Q: What does HSE06 give for a 2D sheet of Tl₂ReBr₆ (space group C2/m) (2L) (remark: not the ground state)?
A: The net magnetic moment μ is 0.33 μB per atom.

Task: estimate the GGA-PBEsol result for a RuCo₄Ni(010) slab (space group Amm2) (slab thickness = 3.8 Å).
Answer: average nearest-neighbor distance 2.342 Å, vertical distance between the film's topmost and bottommost nuclei 2.430 Å and minimum interatomic distance 2.252 Å

Q: What does r2SCAN+D3(BJ) give for a substitutional Cu impurity at the Be site in ordered BeCl₁.₅I₀.₅ (space group Cm) (1 out of 12)?
A: The net magnetic moment of the simulation cell (spin only) is 1 μ_B and the max. atomic spin moment ms is 0.505 μ_B.

Task: estimate the BLYP result for SnSi2Ge6C (space group Cm) (remark: doubtful: it includes the strain energy of another functional's geometry).
Answer: ΔH_mix relative to SnSi₈C (Cm) and SnGe₈C (Cm) 19.03 meV per atom

Task: estimate the PET-MAD-S 1.6+D3(BJ) (machine-learned potential) result for a neutral In vacancy in MgIn2Se4 (space group Fd-3m) (28-atom cell, from the pure elements).
Answer: formation energy E_f 4.91 eV

Q: What does GAM give for a substitutional Tl impurity at the Hg site in wurtz-stannite Cu₂HgSiS₄ (1 out of 4)?
A: The net magnetic moment of the simulation cell (spin only) is 0.926 μ_B and the max. atomic spin moment ms is 0.168 μ_B.

Q: What does GGA-PBEsol give for a neutral vacant Ti site (site 1 of 4) in Ti₇CN₆ (space group C2/m) (42-atom host supercell, chemical potentials taken from the elemental phases)?
A: The formation energy E_f is 4.82 eV.

Task: estimate the LDA result for a sheet of Ni2AsSe2 (space group P63/mmc) (2 layers).
Answer: work function φ 5.33 eV

Q: What does rVV10 give for CaMnCl₄ (space group P2/m) (remark: without LO-TO splitting)?
A: The highest-frequency Γ mode without LO–TO splitting is 278 cm^-1.

Task: estimate the PBEsol+D3(BJ) result for a sheet of TeSe2 (space group R-3m) (2 layers).
Answer: ionization potential 5.59 eV

Q: What does r²SCAN give for Cu₂HgSiTeS₃ (space group Cm)?
A: The volume per atom is 21.3 A^3/atom.

Q: What does GGA-PBEsol give for MgFe2Pd9 (space group P4/mmm)?
A: The density of electronic states g(E) within roughly 0.4 eV on either side of the Fermi level is 0.859 states/eV per atom, the spin polarization ratio near the Fermi energy is -25.38 % and the max. atomic spin moment ms is 3.260 μ_B.

Q: What does r²SCAN give for RbPtO6I (space group P312)?
A: The calculated widest gap in the density of states around EF is 2.572 eV and the calculated electronic gap between occupied and empty levels is 2.572 eV.

Q: What does HSE06 give for a Hf₅MoN₆(101̄0) slab (space group P6̄2m) (slab thickness = 4.6 Å)?
A: The calculated band-gap energy is 0.00 eV.

Task: estimate the r2SCAN+rVV10 result for a PtNiSb₄(110) slab (space group P2/m) (slab thickness = 6.3 Å).
Answer: ionization potential 4.75 eV

Q: What does r2SCAN+rVV10 give for CdSnZn₂Te₄ (space group I4̄)?
A: The formation energy is -0.32 eV atom⁻¹.

Task: estimate the revPBE0 result for ordered SnSe₀.₂₅S₀.₂₅Te₀.₅ (space group Pm) (remark: doubtful: it includes the strain energy of another functional's geometry).
Answer: ΔH_mix relative to Sn₂STe (Pmc21) and Sn₂SeTe (Pmc21) 0.871 meV per atom

Task: estimate the SevenNet-l3i5 (machine-learned potential) result for Zr₂RhNi₆ (space group C2/m).
Answer: incompressibility 173 GPa

Task: estimate the r²SCAN result for the (001) surface of InAu2SnBi (space group C2/m) (8.1 Å film).
Answer: work function φ 4.13 eV

Q: What does HSE06 give for a (001) thin film of Au₂Cu (approx. thickness 11 Å, Zn instead of the outermost Au)?
A: The calculated band-gap energy is 0.00 eV.

Task: estimate the vdW-DF-cx result for a neutral Ca-on-Pb antisite in Sr2CaPbSe4 (space group P2/m) (32-atom cell, from the pure elements) (remark: doubtful: it includes the strain energy of another functional's geometry).
Answer: formation energy E_f -3.09 eV

Task: estimate the HSE06 result for the (110) surface of La3FeC3 (space group Cmcm) (13.4 Å film) (remark: doubtful).
Answer: work function φ 2.60 eV

Q: What does GGA-PBEsol give for a β-SrCN₂(112̄0) slab (slab thickness = 3.9 Å)?
A: The surface energy is 0.51 J/m².

Task: estimate the GGA-PBEsol result for a GaAlBAs₃(100) slab (space group Imm2) (slab thickness = 11.3 Å).
Answer: surface energy 0.72 J/m²